According to r2SCANh, tetragonal Ac2SeF4 [P4mm, tetragonal] has a heat of formation of -3.94 eV atom⁻¹.
According to DFT-PBEsol, orthorhombic RbLiMnO2 [Amm2, orthorhombic] has a heat of formation of -1.49 eV atom⁻¹.